First-principles data

We ran DFT (r2SCAN) on Eu1 K1 Na1 O5 Ta1 (space group P4/nmm) and found that its hole eff. mass (ab plane) is 3.9 m_0.
We ran r²SCAN+rVV10 on Cl6 Fr1 Tl5 (space group C2/m) and found that its [101] hole mass is 0.62 m_0, its b-axis hole mass mh,b is 1.5 m_0 and its [10−1] hole mass is 1.8 m_0.
When LaTiF6 (space group Immm) is calculated with r²SCAN+U, the effective mass of holes in the c direction is 12 m_0, the b-axis hole mass mh,b is 22 m_0 and the hole mass along the a-axis is 24 m_0.
When Bi1 Ga1 S4 Sr1 (space group P2_1/m) is calculated with r²SCAN+rVV10, the b-axis hole mass mh,b is 0.54 m_0, the hole effective mass at 9° from the normal to the ab plane is 1.7 m_0 and the hole effective mass at 9° from the a axis is 3.8 m_0.
When Ga1 Mg2 N4 V1 (space group Pmn2_1) is calculated with DFT (r2SCAN), the hole mass along the a-axis is 1.5 m_0, the effective mass of holes in the c direction is 1.5 m_0 and the b-axis hole mass mh,b is 2.3 m_0.
We ran DFT (r2SCAN) on Bi1 In1 O6 W1 (space group P-31c) and found that its hole eff. mass (ab plane) is 0.59 m_0 and its effective mass of holes in the c direction is 0.53 m_0.
We ran r²SCAN+rVV10 on P1 S2 Se2 Y1 (space group P-1) and found that its mh* (4° from b*) is 1.4 m_0, its hole effective mass at 13° from the a axis is 2.1 m_0 and its hole effective mass at 13° from the normal to the ab plane is 3.4 m_0.
We ran r²SCAN+rVV10 on Ba1 La1 Ni1 S3 (space group Cmcm) and found that its hole mass along the a-axis is 1.1 m_0, its effective mass of holes in the c direction is 3.2 m_0 and its b-axis hole mass mh,b is 12 m_0.
When CsUBr6 (cesium hexabromouranate(V)) (space group R-3m) is calculated with r²SCAN+U, the hole eff. mass (ab plane) is 1.2 m_0 and the effective mass of holes in the c direction is 3.0 m_0.
When α-MnMoO4-type CrVO4 (space group C2/m) is calculated with r²SCAN+U, the b-axis hole mass mh,b is 4.5 m_0 and the hole effective mass at 2° from the a axis is 34 m_0.
When Mn3 O16 Sn3 Te2 (space group Cm) is calculated with r²SCAN+U, the hole mass along the a-axis is 1.8 m_0 and the b-axis hole mass mh,b is 3.9 m_0.
When Ag4 Cd1 Ge2 S7 (space group Cc) is calculated with DFT (r2SCAN), the b-axis hole mass mh,b is 1.2 m_0, the mh* (4° from c) is 1.2 m_0 and the hole effective mass mh* at 4° from the (100) normal is 9.6 m_0.
When Au1 Rb1 S2 Se1 U1 (space group Cmcm) is calculated with r²SCAN+rVV10, the hole mass along the a-axis is 1.3 m_0 and the effective mass of holes in the c direction is 24 m_0.
We ran r²SCAN+rVV10 on C5H6Cl2GaN (space group P-1) and found that its mh* (12° from b) is 5.3 m_0, its hole effective mass mh* at 19° from the (100) normal is 9.5 m_0 and its out-of-plane hole effective mass (⊥ ab) is 16 m_0.
When F8 La2 Pb1 (space group C2/m) is calculated with DFT (r2SCAN), the b-axis hole mass mh,b is 2.4 m_0 and the mh* (2° from c) is 22 m_0.
When C16H14N2OS2 (space group C2) is calculated with r²SCAN+rVV10, the [10−1] hole mass is 18 m_0, the b-axis hole mass mh,b is 45 m_0 and the hole effective mass at 26° from the normal to the ab plane is 49 m_0.
When Ba1 Ca2 O5 Pt1 (space group Immm) is calculated with DFT (r2SCAN), the hole mass along the a-axis is 0.64 m_0 and the b-axis hole mass mh,b is 2.0 m_0.
We ran r²SCAN+rVV10 on Ba2 Br8 Ce1 (space group C2/m) and found that its b-axis hole mass mh,b is 0.44 m_0 and its effective mass of holes in the c direction is 2.2 m_0.
When F2 I1 Rb1 (space group R-3m) is calculated with DFT (r2SCAN), the hole eff. mass (ab plane) is 2.3 m_0 and the effective mass of holes in the c direction is 18 m_0.
We ran DFT (r2SCAN) on Br1 Er1 Mo1 O4 (space group P-1) and found that its hole mass along the a-axis is 0.38 m_0.
We ran r²SCAN+rVV10 on C10H22N2O4Zn (space group C2/c) and found that its b-axis hole mass mh,b is 9.9 m_0 and its hole effective mass at 2° from the a axis is 16 m_0.
When KNaPdCl6 (space group P312) is calculated with r²SCAN+rVV10, the hole eff. mass (ab plane) is 8.0 m_0 and the effective mass of holes in the c direction is 4.0 m_0.
We ran r²SCAN+U on CaMnP2O7 (calcium manganese pyrophosphate) (space group P2_1/c) and found that its effective hole mass 13° away from the [101] direction is 27 m_0.
When NaSrYBr6 (space group P-31c) is calculated with r²SCAN+rVV10, the hole eff. mass (ab plane) is 5.2 m_0 and the effective mass of holes in the c direction is 0.83 m_0.